DFT results

1. ZrHf3MgCa3O12 (102) (space group No. 76): r2SCAN specific surface energy 1.55 J m-2
2. Hf2Ta4N3 (hafnium tantalum nitride) (space group No. 136), (100) facet: r2SCAN specific surface energy 2.43 J m-2
3. Zr3Ru (space group P4/mmm), (001) surface: r2SCAN specific surface energy 1.66 J m-2
4. delta-tantalum nitride (110) (space group No. 225): r2SCAN (remark: perhaps lowered by a distortion) specific surface energy 1.62 J m-2
5. Sc3P (scandium phosphide) (space group No. 62), (001) facet: r2SCAN specific surface energy 1.47 J m-2
6. PaNi2OsBe2 (space group Cmmm), (201) surface, no spin: r2SCAN specific surface energy 2.16 J m-2
7. Lu2Ti4Ga3N3 (space group Cmcm), (001) surface: PBEsol specific surface energy 2.11 J m-2
8. SnGa4ZnBeGeP8 (001) (space group No. 113): r2SCAN (remark: may be polar) specific surface energy 1.13 J m-2
9. Ta2CuNa3Sb2O12 (001) (space group No. 86): r2SCAN specific surface energy 1.25 J m-2
10. Zr3W2GaC4 (zirconium tungsten gallium carbide) (space group No. 194), (10-17) facet: r2SCAN specific surface energy 2.24 J m-2
11. Zr4W2GaB10 (space group P-6m2), (10-16) surface: r2SCAN specific surface energy 2.61 J m-2
12. Er2Ir6B (space group Fm-3m), (311) surface: PBEsol specific surface energy 2.78 J m-2
13. MgZr3N (space group P3m1), (0001) surface: r2SCAN specific surface energy 1.09 J m-2
14. In4GaN5 (space group Cmc21), (110) surface: r2SCAN specific surface energy 1.58 J m-2
15. Tm-Ni-Ru-Be compound TmNi2RuBe2 (space group No. 65), (041) facet, spin polarization neglected: r2SCAN specific surface energy 2.34 J m-2
16. HfTi3O (hafnium titanium oxide) (space group No. 221), (100) facet: PBEsol specific surface energy 1.74 J m-2
17. Pd-In-Sn compound PdInSn (space group No. 69), (001) facet: r2SCAN specific surface energy 0.70 J m-2
18. Hf3ZnN (space group Pm-3m), (100) surface: r2SCAN specific surface energy 1.74 J m-2
19. Ti3P (titanium phosphide) (space group No. 63), (130) facet: PBEsol specific surface energy 2.08 J m-2
20. Lu2Zr4Ga3N3 (lutetium zirconium gallium nitride) (space group No. 63), (021) facet: r2SCAN (remark: perhaps lowered by a distortion) specific surface energy 1.70 J m-2
21. ZrTa2C2 (zirconium tantalum carbide) (space group No. 71), (103) facet: r2SCAN specific surface energy 2.20 J m-2
22. i-MAX Ga3Mo4Lu2C3 (010): r2SCAN specific surface energy 1.96 J m-2
23. Hf6PtAlSb (space group P-6), (21-31) surface: r2SCAN specific surface energy 2.02 J m-2
24. Nb2YK2CsO8 (0001) (space group No. 164): r2SCAN specific surface energy 0.40 J m-2